tetragonal TiCu$_{2}$Al in P4/mmm, #123 by EAM (force field) (remark: doubtful: it relaxed to a cell whose proportions differ from the given one's by over 8%) => K$_{0}$ 76 GPa
cubic Gd$_{3}$In$_{5}$O$_{12}$ in Ia-3d, #230 by PET-OMat-S (machine-learned potential) => K$_{0}$ 122 GPa
hexagonal ordered Ti$_{0.5}$Zr$_{1.5}$Si$_{0.5}$Ge$_{0.5}$ in P-6m2, #187 by MACE-MPA-0 (machine-learned potential) => K$_{0}$ 133 GPa
Fe3Pt4Cu in P4/mmm by SevenNet-l3i5 (machine-learned potential) => K$_{0}$ 219 GPa
orthorhombic Pt$_{5}$Cu in Amm2, #38 by MEAM (force field) => K$_{0}$ 253 GPa
CoPtPd2 in I-4m2 by r2SCAN => K$_{0}$ 195 GPa
monoclinic Mo$_{2}$WGa$_{3}$O$_{12}$ in C2/m, #12 by SevenNet-l3i5 (machine-learned potential) => K$_{0}$ 179 GPa
rhombohedral Al$_{6}$Sn$_{5}$ in R-3c, #167 by r2SCAN => K$_{0}$ 56 GPa